DFT results

crystal & symmetry & case & theory & calculated bandgap energy [eV] \\
\hline
C4H16B5NO11 & P1 & +0.75% biaxial strain in the (001) plane & HSE12 & 7.69 \\
CO$_{2}$ & P4$_{2}$/mnm, no. 136 & 1.5 GPa & MVS & 7.80 \\
Cu3Au-type Pt$_{3}$Sn & - & [110], [001] shear strain component = +1.8% & DFT-HSE06 & 0.00 \\
CaCu$_{4}$In$_{2}$Sn & R$\bar{3}$m, no. 166 & fixed CaPd$_{4}$In$_{2}$Sn cell & DFT-r2SCAN & 0.00 \\
FePtAuCu & I$\bar{4}$m2, no. 119 & - & DFT-PBEsol & 0.00 \\
Sc$_{5}$PSe$_{4}$ & I4/m, no. 87 & under uniaxial strain of -1.6% in the [100] direction & r2SCAN-L & 0.00 \\
HfCrRuAl & F$\bar{4}$3m, no. 216 & parallel spin alignment & DFT-HSE06 & 0.66 \\
AgLiCdSiSe4 & I-4 & - & PBE0 & 2.78 \\